DFT results

PBEsol on HSE06 geometries run on zinc-blende Si0.5Ge0.5 (#216), Va_Ge defect, an ordered alloy, charge -1, spin 1/2, about Cs symmetry, nucleus: Si with 3 Ge at 2.42 to 2.47 Å, 3.33 Å from the atom with the most spin (remark: a lower, rearranged state exists; the state is in doubt; the ground state is unsure) finished: ∫(ρ↑ − ρ↓) dV over the atom's Voronoi cell = 0.164 electrons
r2SCAN on HSE06 geometries run on diamond cubic Si (Fd-3m), interstitial Y, charge +1, spin 1, about C3v symmetry, nucleus: Si with 4 Si at 2.31 to 2.55 Å and 1 Y at 2.57 Å, 2.57 Å from the atom with the most spin, mean of 3 alike (remark: the ground state is unsure) finished: ∫(ρ↑ − ρ↓) dV over the atom's Voronoi cell = 0.043 electrons
DD-PBE0 on HSE06 geometries run on alpha-quartz SiO2 (P3221), C on O's site, charge 0, spin 1, about C1 symmetry, nucleus: Si with 3 O at 1.61 to 1.62 Å and 1 C at 1.79 Å, 1.79 Å from the atom with the most spin, the higher in isotropic coupling's size of 2 such finished: ∫(ρ↑ − ρ↓) dV over the atom's Voronoi cell = 0.043 electrons
r2SCAN on HSE06 geometries run on β-silicon nitride, C_N–C_Si, charge 0, spin 1/2, on the N site with 3 Si at a mean 1.73 Å, about Cs symmetry, nucleus: Si with 3 N at 1.73 to 1.75 Å and 1 C at 1.86 Å, 1.86 Å from the atom with the most spin finished: ∫(ρ↑ − ρ↓) dV over the atom's Voronoi cell = 0.013 electrons
HSE06 run on monoclinic hafnium oxide (#14), La_Hf–Va_O, charge -2, spin 1/2, on the O site with 3 Hf at a mean 2.08 Å, about C1 symmetry, nucleus: Hf with 7 O at 2.05 to 2.24 Å, 3.53 Å from the atom with the most spin finished: ∫(ρ↑ − ρ↓) dV over the atom's Voronoi cell = 0.007 electrons, N_d↑ − N_d↓ in the atom's PAW sphere = 0.006 electrons
HSE06 run on 4H-silicon carbide (#186), B_C–F_C, 4H polytype, charge +1, spin 1/2, on the quasi-cubic site of C and the quasi-cubic site of C, about C1 symmetry, nucleus: Si with 4 C at 1.87 to 1.89 Å, 2.91 Å from the atom with the most spin (remark: this charge is never the stable one) finished: ∫(ρ↑ − ρ↓) dV over the atom's Voronoi cell = 0.019 electrons, atomic s spin population ρ_s (PAW sphere) = 0.003 electrons, p-projected spin magnetization within the atom's PAW sphere = 0.004 electrons, N_d↑ − N_d↓ in the atom's PAW sphere = 0.004 electrons
HSE06 run on monoclinic zirconia, O_i defect, charge -1, spin 1/2, about C1 symmetry, nucleus: Zr with 7 O at 2.06 to 2.29 Å, 3.19 Å from the atom with the most spin (remark: this charge is never the stable one) finished: ∫(ρ↑ − ρ↓) dV over the atom's Voronoi cell = -0.007 electrons, atomic s spin population ρ_s (PAW sphere) = -0.001 electrons, N_d↑ − N_d↓ in the atom's PAW sphere = -0.005 electrons
HSE06 run on sinoite (disilicon dinitride oxide), Va_Si defect, charge -1, spin 1/2, about C1 symmetry, nucleus: Si with 1 O at 1.63 Å and 3 N at 1.71 to 1.74 Å, 1.71 Å from the atom with the most spin, the higher in isotropic coupling's size of 2 such (remark: this charge is never the stable one) finished: ∫(ρ↑ − ρ↓) dV over the atom's Voronoi cell = 0.004 electrons, atomic s spin population ρ_s (PAW sphere) = -0.004 electrons, p-projected spin magnetization within the atom's PAW sphere = -0.007 electrons, N_d↑ − N_d↓ in the atom's PAW sphere = 0.007 electrons
DD-PBE0 on HSE06 geometries run on wurtzite GaN (P63mc), P on N's site, charge +1, spin 1/2, about C1 symmetry, nucleus: P with 4 Ga at 2.23 to 2.29 Å, part of the defect and with the most spin finished: ∫(ρ↑ − ρ↓) dV over the atom's Voronoi cell = 0.318 electrons